Calculated properties

We ran DFT (LDA) on wurtzite-structure GaN with 50% of its cation sites occupied by Sc ((0001) film at -1% biaxial strain, one quasi-random Ga24Sc24N48 cell) (remark: the same calculation in r2SCAN+rVV10 missed its lab check) and found that its ε∞ (E ⊥ c) is 6.32 and its high-frequency dielectric constant parallel to the c axis is 6.61.

We ran DFT-r2SCAN on the (41-53) twin plane in WC-type WC and found that its radius of the largest interstitial hole, to the nearest nucleus is 2.00 Å.

When the gas-phase reaction BiHCl2 → BiCl2 + H is calculated with PBE0-D3(BJ), the initial-state Bi-H bond length for the ligand that is lost is 1.797 Å, the total Mayer-Wiberg bond order to the leaving ligand is 0.94, the relaxed force constant of the bond that breaks is 192 N/m, the q_Bader(leaving ligand) in the reactant is -0.28 e and the electronic dissociation energy to unrelaxed fragments is 242 kJ/mol.

We ran RPBE//rev-vdW-DF2 on Mo(CO)6(g) + 3 O2(g) → Mo(s) + 6 CO2(g) (remark: this method missed its lab check, putting depositions too far uphill) and found that its reaction energy from total electronic energies is -13.82 eV, its ΔG at 200 °C with each gas at 1 bar is -14.49 eV, its ΔG at 300 °C with each gas at 1 bar is -14.65 eV and its ΔG at 400 °C with each gas at 1 bar is -14.82 eV.

We ran r²SCAN+rVV10 on monoclinic (P21/c) ZrO2 with Ge on 6.25% of the cation sites and uncompensated vacancies on 1.56% of the O sites (stress-free, one quasi-random Zr30Ge2O63 cell) (remark: not checked against measurements) and found that its minimum pseudocubic lattice parameter is 5.123 Å, its intermediate pseudo-cubic cell parameter is 5.205 Å and its largest of the three pseudocubic cell lengths is 5.317 Å.

We ran rev-vdW-DF2 on the reaction RhCp(CO)2(g) + 5/2 N2O(g) → Rh(s) + 3/4 CpH(g) + CO2(g) + 9/4 CO(g) + 5/2 N2(g) + 1/4 H2O(g) (remark: this method missed its lab check, putting depositions too far uphill) and found that its reaction energy from total electronic energies is -4.24 eV, its ΔG at 200 °C with each gas at 1 bar is -6.73 eV, its ΔG at 300 °C with each gas at 1 bar is -7.20 eV and its ΔG at 400 °C with each gas at 1 bar is -7.67 eV.

We ran RPBE//rev-vdW-DF2 on the reaction SiHCl* → SiCl* + H* on Si-terminated ZrSi2(021) (axes c < a < b) (remark: the barrier may be too low, as DFT didn't follow the whole path) and found that its energy barrier for the surface reaction from the adsorbed initial state is 0.17 eV.

When an In atom (neighbours O at 2.06, 2.11, 2.13, 2.14 and 2.33 Å; nearest metal In at 3.16 Å; 5.13 Å from the defect) at an O vacancy (charge +1; the missing O was bonded to 1 Ga and 2 Zn; nearest metals Ga at 1.8 Å, Zn at 2.0 Å, Zn at 2.2 Å, In at 2.9 Å and Ga at 3.4 Å) in amorphous indium gallium zinc oxide with an atomic ratio of In:Ga:Zn = 5:1:3 is calculated with HSE06 on r²SCAN geometries (remark: not checked against measurements; a learned potential made the glass; this method's Ga and In couplings were 30 to 70% too small in two measured radicals; the isotropic part lacks core polarization; this form is never the stable one in HSE06), the isotropic hyperfine parameter a for In-115 is 48.2 MHz, the ¹¹⁵In hyperfine interaction along the principal axis of weakest coupling is 46.3 MHz, the ¹¹⁵In HFCC (intermediate-magnitude principal component) is 46.6 MHz and the ¹¹⁵In HFCC (largest-magnitude principal component) is 51.8 MHz.

When an O atom (bonded to 2 In and 1 Ga at 1.83 to 2.18 Å) in amorphous InGaZnO4 with a low mass density of 5.24 g cm⁻³ (defect-free, quenched sample 5) is calculated with HSE06 on r²SCAN geometries (remark: such values missed their lab check; a learned potential made the glass), the oxygen-17 quadrupolar coupling C_Q is 6.03 MHz.

We ran DFT-r2SCAN on the 13 O atoms (those within 4 Å of the defect) at an O vacancy holding one H (charge +1; as H on metal; the missing O was bonded to 2 In and 2 Zn; nearest metals Zn at 2.0 Å, In at 2.2 Å, In at 2.2 Å, Zn at 2.5 Å and Zn at 3.5 Å) in amorphous indium gallium zinc oxide with an atomic ratio of In:Ga:Zn = 2:1:1 (remark: not checked against measurements; a learned potential made the glass; without the cell's charged background, about 0.2 eV higher per unit of positive charge) and found that its average defect-induced change in the initial-state O 1s binding energy of the same atoms is 0.21 eV.

When the elementary step *SiH2N(CH3)2 → *SiHN(CH3)2 + *H on the Si/Ti-terminated (131) facet of TiSi2 (C54 structure, a < b < c) is calculated with harmonic transition-state theory on optB88-vdW//rev-vdW-DF2 (remark: the same calculation in rev-vdW-DF2 missed its lab check on barriers), the log10 of the rate constant of the forward reaction in s⁻¹ at 200 °C is 5.6, the log10 of the rate constant of the forward reaction in s⁻¹ at 300 °C is 7.0, the log10 of the rate constant of the forward reaction in s⁻¹ at 400 °C is 8.1 and the log10 k_b (s⁻¹ per site, unit coverages) at 300 °C is 6.9.

When Au on Si's site next to C on Si's site in diamond cubic Si in Fd-3m (charge 0, spin 1/2, about Cs symmetry, nucleus: Si with 4 Si at 2.36 Å, 3.87 Å from the atom with the most spin) is calculated with DD-PBE0 on HSE06 geometries (remark: the isotropic part lacks core polarization), the ²⁹Si isotropic hyperfine coupling constant is -13.0 MHz and the ²⁹Si anisotropic hyperfine parameter b (with A∥ = a + 2b) is -3.21 MHz.

When the gas-phase dissociative electron attachment e⁻ + Ni(PF3)2 → Ni(PF3)⁻ + PF3 is calculated with PBE0-D3(BJ)//ωB97X-D3(BJ) (remark: not checked against measurements), the 0 K thermochemical threshold energy is 0.85 eV.

We ran HISS on V_O near the a-HfO2/a-Al2O3 interface (0.9 Å into the amorphous HfO2 from interface 1, total charge +2, reaction: H in the O vacancy + H on a nearby anion → the vacancy + H2) (remark: one path at one site in one model; may include a change elsewhere in the stack; not checked against measurements) and found that its forward activation energy is 1.39 eV.

We ran HSE06 on r²SCAN+rVV10 geometries on wurtzite-structure AlN with 8.33% of its cation sites occupied by Cr (stress-free, one quasi-random Al44Cr4N48 cell) (remark: this method missed its lab check) and found that its calculated electronic band gap (counting any defect levels) is 2.24 eV.

We ran DFT-PBEsol on the Ni_Al defect in AlMo3 in Pm-3n, No. 223 (remark: not checked against measurements) and found that its formation energy above that of the most favorable Ni site, at the Mo-rich extreme where the formation energy of a native defect falls to zero is 0.00 eV, its formation energy above that of the most favorable Ni site, at the Al-rich extreme where the formation energy of a native defect falls to zero is 0.84 eV and its defect formation energy relative to the lowest-energy Ni site, with chemical potentials halfway between their extremes is 0.00 eV.

We ran transition-state theory on HSE06-D3(BJ)//r²SCAN+rVV10 on the reaction O-H* + SiPh(OMe)3 → O-SiPh(OMe)2* + MeOH (SiPh(OMe)3 = trimethoxy(phenyl)silane) on amorphous HfO2 with 6.7 OH per 100 Å² of surface (1.19 nm² cell, gas at 10 Pa) (remark: r2SCAN+rVV10 missed its lab check on sticking probabilities; includes a surface proton's move; one patch of a glass that a learned potential made; the saddle covers only part of the step) and found that its E_a(from adsorbed state, 250 °C) in the Arrhenius rate law is 0.73 eV and its lg(k/s⁻¹) for the reaction starting from the adsorbed state, 250 °C is 6.1.

We ran HSE06-D3(BJ)//r²SCAN+rVV10 on aniline adsorbed on low-cristobalite SiO2(101) carrying 4.9 surface-bound NH2 species per nm² (1.63 nm² cell) (remark: not checked against measurements; the slab has a lower form; the surface is metastable, as it has a lower form) and found that its molecular adsorption energy (negative if bound) is -0.78 eV.

We ran r²SCAN+rVV10 on a Si atom (bonded to 4 F, and to N of the surface) of intact adsorbed SiF4 on β-Si3N4(0001) (6.0 NH2/nm², 6.0 NH/nm²) (coverage 0.67 per nm²) and found that its shortest Si–F bond is 1.59 Å, its length of the longest silicon–fluorine bond is 1.66 Å, its bond length between adsorbate Si and surface N is 1.87 Å and its perpendicular height above the outermost heavy atom of the adsorbate-free substrate is 1.6 Å.

When the gas-phase reaction SiH(NMe2)3 → Si(NMe2)3 + H is calculated with r²SCAN-D4//PBE0-D3(BJ), the DH_298 (bond dissociation enthalpy) is 371.7 kJ/mol.

We ran r²SCAN+rVV10 on the reaction Ru(C6H6)(chd) → Ru(C6H6)* + chd (Ru(C6H6)(chd) = (benzene)(1,3-cyclohexadiene)ruthenium) on amorphous Ta2O5 with 4.7 OH per 100 Å² of surface (1.27 nm² cell) (remark: one patch of a glass that a learned potential made; the slab has a lower form) and found that its product-state length of the newly formed Ru–O bond is 2.18 Å.

In experiments on CuMg2 (Fddd), a = 5.29, c = 18.33 Å (on the paper's own axes). When CuMg2 in Fddd, No. 70 (with a the shortest axis and c the longest) is calculated with DFT-r2SCAN, the cell parameter a is 5.2295 Å, the b-axis lattice constant is 8.9489 Å and the cell parameter along the c axis is 18.1942 Å.

When one triplet O2 molecule in organosilicate glass (SiCOH) with two methyl groups to three Si (modelled as Si27C18O45H54) (at one cell's lowest site, centred 2.62 Å from the nearest atom of the undisturbed glass, closest contact O to H 2.61 Å, at rest) is calculated with r²SCAN+rVV10 (remark: the glass is a bond-switching model; the search can miss sites where the gas takes an electron or reacts), the net Bader charge on the molecule is -0.03 e, the molecular spin moment ratio μ_mol/μ_free is 0.99, the bond length r of the molecule is 1.225 Å, the largest shift in position of a host atom is 0.39 Å and the ΔE_strain of the amorphous host is 0.01 eV.

When the band of the up-and-down vibration of H bonded to three Ru (one mode per cell) at the reacting site before the step Et* + H* → C2H6 (earlier: C2H6 dissociates at a bond to H) on bare Ru(0001) (1.0 nm² cell) is calculated with r²SCAN+rVV10 (remark: such values missed their lab check in r2SCAN+rVV10), the harmonic frequency is 1164 cm⁻¹ and the harmonic frequency of the deuterated isotopologue (D replacing H) is 825 cm⁻¹.

We ran PBE0-D3(BJ)/SMD//B3LYP-D4 with 12 explicit outer waters on the displacement of one H2O from aqueous [Ru(H2O)6]³⁺ by S2O3²⁻ to form [Ru(S2O3)(H2O)5]⁺ (ligand, in any protonation state: thiosulfate) (remark: the same calculation in ωB97M-V/SMD missed its lab check; the method's mean absolute error on like measurements is 2.2 log units) and found that its log₁₀ K_bind (25 °C) is 13.2.

We ran rev-vdW-DF2 on an ordered monolayer of the carboxylic acid C12H24O2 (R-COOH → RCOO* + ½ H2, R = undecyl) on bare W(110) (4.04 molecules per nm², 2 per cell) (remark: this kind of calculation missed its lab check; such tilts were far too large) and found that its avg. tail tilt vs. surface normal is 45 degrees.

When the close-packed A-step edge (square microfacet) on the (111) face of Al in Fm-3m, No. 225 (unreconstructed, one layer high, from the vicinal (112) surface with terraces 6.6 Å wide) is calculated with r²SCAN+rVV10 on rescaled PBEsol geometries (remark: such dipoles came out smaller than the few measured ones), the dipole moment per step-edge period μ_step (positive for a work function decrease) is -0.063 D.

When Zn and Ge co-doped wurtzite AlN (16.7% and 16.7% of cation sites, respectively) (stress-free, one quasi-random Al32Zn8Ge8N48 cell, single domain) is calculated with DFT-r2SCAN (remark: not checked against measurements), the elastic constant C11 is 369 GPa, the elastic constant C12 is 130 GPa, the elastic constant C13 is 99 GPa, the elastic constant C33 is 378 GPa and the elastic constant C44 is 105 GPa.

We ran a mean-field microkinetic model on r²SCAN+rVV10//rev-vdW-DF2 (worse than guessing on published processes) on thermal ALD of IrAl on Al/Ir-terminated IrAl(110) from Ir(C2H4)2Cp, then Al(CH3)3, then H2 (doses: 10 Pa for 2 s then 100 Pa for 10 s then 100 Pa for 10 s, with 5 s purges) (remark: this model missed its lab check; the model has no sink for the precursor's carbon, so any that stays limits growth; no growth of IrAl, with solid C favoured; that may be false, as this functional puts deposition too far uphill; not yet steady) and found that its net GPC (Al, 100 °C) is 0.00 atoms/nm² and its net GPC (Ir, 100 °C) is 0.0081 atoms/nm².

We ran DFT-HSE06 on a vacancy of Al in θ-Al2O3 in C2/m (charge -2, spin 1/2, on the Al site with 4 O at a mean 1.77 Å, about Cs symmetry, nucleus: O with 2 Al at 1.89 to 1.90 Å, with the most spin) and found that its ¹⁷O HFC principal value A_ii (lowest in magnitude) is 84.9 MHz, its principal component of A(¹⁷O) with the second-largest magnitude is 85.9 MHz, its largest-magnitude principal value of the ¹⁷O hyperfine tensor is -314 MHz and its A_iso^core(¹⁷O) is 112 MHz.

When an isolated neutral B–Se atom pair (lowest electronic state found) is calculated with scalar-relativistic r²SCAN, the energy of the HOMO with the atoms 0.35 Å apart is -2.42 eV, the energy of the HOMO with the atoms 0.4 Å apart is -2.24 eV, the energy of the HOMO with the atoms 0.45 Å apart is -2.25 eV, the energy of the HOMO with the atoms 0.5 Å apart is -2.23 eV, the energy of the HOMO with the atoms 0.6 Å apart is -2.18 eV and the energy of the HOMO with the atoms 0.7 Å apart is -2.28 eV.

We ran DFT-r2SCAN on the K_Ga defect in hexagonal GaN (in its lowest form at each charge) (remark: not checked against measurements) and found that its relaxation volume (charge state -1, electron reservoir at the VBM) is 14.8 Å^3, its defect relaxation volume in charge state -1 at E_F = E_CBM is 9.1 Å^3, its biaxial strain coefficient of the formation energy ((001) plane, tensile strain positive) in charge state -1, Fermi energy at the valence-band maximum is -279 meV/%, its dE_f/dε for uniaxial stress ∥ [100] (ε > 0 in tension, q = -1, E_F = E_VBM, min. over orientations) is -99 meV/% and its upper limit over orientations of the formation energy vs. tensile strain slope, uniaxial stress along [100], charge -1, Fermi energy at the valence band edge is -84 meV/%.